Calculated properties

Formula  Space group  Theory  Result
Ba$_2$Pt$_4$Sn$_3$As  P$\bar{4}$m2  r²SCAN  Ba 5d partial density of states at the Fermi level per eV per Ba atom 0.51; Pt 5d partial density of states at the Fermi level per eV per Pt atom 0.32; Sn 5s partial density of states at the Fermi level per eV per Sn atom 0.056; Sn 5p partial density of states at the Fermi level per eV per Sn atom 0.63; As 4s partial density of states at the Fermi level per eV per As atom 0.032; As 4p partial density of states at the Fermi level per eV per As atom 0.27
Ti$_3$Ta  Cmcm  r²SCAN  Ti 3d partial density of states at the Fermi level per eV per Ti atom 1.05; Ta 5d partial density of states at the Fermi level per eV per Ta atom 0.75
La$_6$Sn$_2$BiTe$_3$  C2/m  r²SCAN+rVV10  Te 5s partial density of states at the Fermi level per eV per Te atom 0.002; Te 5p partial density of states at the Fermi level per eV per Te atom 0.043
Tl2AgCuF8  P-1  r²SCAN+U  Tl 6s partial density of states at the Fermi level per eV per Tl atom 0.31; Tl 6p partial density of states at the Fermi level per eV per Tl atom 0.027; Ag 4d partial density of states at the Fermi level per eV per Ag atom 0.064; Cu 3d partial density of states at the Fermi level per eV per Cu atom 0.062; F 2p partial density of states at the Fermi level per eV per F atom 0.050
Ba2AgAu6Sn  C2/m  r²SCAN  Ba 5d partial density of states at the Fermi level per eV per Ba atom 0.45; Ag 4d partial density of states at the Fermi level per eV per Ag atom 0.049; Au 5d partial density of states at the Fermi level per eV per Au atom 0.069; Sn 5s partial density of states at the Fermi level per eV per Sn atom 0.078; Sn 5p partial density of states at the Fermi level per eV per Sn atom 0.46
LaScAs  P4/nmm  r²SCAN+rVV10  La 5d partial density of states at the Fermi level per eV per La atom 0.32; La 4f partial density of states at the Fermi level per eV per La atom 0.066; Sc 3d partial density of states at the Fermi level per eV per Sc atom 0.76; As 4s partial density of states at the Fermi level per eV per As atom 0.011; As 4p partial density of states at the Fermi level per eV per As atom 0.066
Zr4AuAlN2  P-6m2  r²SCAN  Zr 4d partial density of states at the Fermi level per eV per Zr atom 0.60; Au 5d partial density of states at the Fermi level per eV per Au atom 0.12; Al 3p partial density of states at the Fermi level per eV per Al atom 0.15; N 2p partial density of states at the Fermi level per eV per N atom 0.077
Ca$_2$Zn$_{15}$Ga$_2$  R$\bar{3}$m  r²SCAN  Ca 3d partial density of states at the Fermi level per eV per Ca atom 0.43; Zn 3d partial density of states at the Fermi level per eV per Zn atom 0.006; Ga 4s partial density of states at the Fermi level per eV per Ga atom 0.034; Ga 4p partial density of states at the Fermi level per eV per Ga atom 0.25
ThSi2  P6/mmm  r²SCAN  Th 6d partial density of states at the Fermi level per eV per Th atom 0.37; Th 5f partial density of states at the Fermi level per eV per Th atom 0.33; Si 3p partial density of states at the Fermi level per eV per Si atom 0.19
Ti$_6$In$_2$C  Fm$\bar{3}$m  r²SCAN  Ti 3d partial density of states at the Fermi level per eV per Ti atom 1.15; In 5s partial density of states at the Fermi level per eV per In atom 0.001; In 5p partial density of states at the Fermi level per eV per In atom 0.039; C 2p partial density of states at the Fermi level per eV per C atom 0.017
MoFe  R$\bar{3}$m  r²SCAN  Mo 4d partial density of states at the Fermi level per eV per Mo atom 0.91; Fe 3d partial density of states at the Fermi level per eV per Fe atom 0.82
Sc$_4$AsTe$_2$Se  P2/m  r²SCAN  Sc 3d partial density of states at the Fermi level per eV per Sc atom 0.86; As 4s partial density of states at the Fermi level per eV per As atom 0.005; As 4p partial density of states at the Fermi level per eV per As atom 0.041; Te 5s partial density of states at the Fermi level per eV per Te atom 0.004; Te 5p partial density of states at the Fermi level per eV per Te atom 0.071; Se 4p partial density of states at the Fermi level per eV per Se atom 0.035